Simulation summary

- zinc-blende GaAs, -0.75% biaxial strain in the (001) plane: Tersoff (force field) energy difference ΔE with respect to the unstrained lattice 1.086 meV atom⁻¹, average in-plane stress (σ_xx + σ_yy)/2 (tensile > 0) -1.039 GPa
- tetragonal InGeSbTe4 (space group I-4m2): LDA enthalpy of formation -0.1 eV atom⁻¹
- hexagonal NbReS2Se2 (space group P-6m2): rev-vdW-DF2 cell volume per atom 20 A^3/atom
- rhombohedral InGaAl2O6 (space group R3), R3 order with 75% unlike pairs: PBEsol calculated VBM–CBM gap 3.1 eV
- GaSbSe2Te, ultrathin sheet: PBEsol workfunction 5.3 eV
- orthorhombic WMoMnB2 (space group Cmmm): revPBE (remark: doubtful: it includes the strain energy of another functional's geometry) enthalpy of formation -0.5 eV atom⁻¹
- monoclinic Lu2TaNbO8 (space group C2): PBEsol enthalpy of formation -3.3 eV atom⁻¹
- monoclinic Rb3Mn8O17 (space group Cm): PBE+U maximum site-projected spin moment 3.500 μB
- orthorhombic PbSnS2 (space group Pmm2): LDA cell volume per atom 24 A^3/atom
- BaZrSb6 (space group C2/m), -1.2% biaxial strain in the (001) plane: PBE cell volume per atom 32 A^3/atom
- cubic ZnSO4 (space group F-43m): AM05 calculated lowest direct bandgap 4.270 eV
- orthorhombic MnFePtNi (space group Pmmm), +1% biaxial strain in the (001) plane: PBE average DOS within approximately ±0.2 eV of the Fermi level 1.083 states/eV per atom, Fermi velocity averaged over the Fermi surface 2.928 10⁵ m/s, spin polarization ratio near the Fermi energy -43.44 %, maximum site-projected spin moment 3.359 μB, energy difference ΔE with respect to the unstrained lattice 1.526 meV atom⁻¹, average in-plane stress (σ_xx + σ_yy)/2 (tensile > 0) 1.905 GPa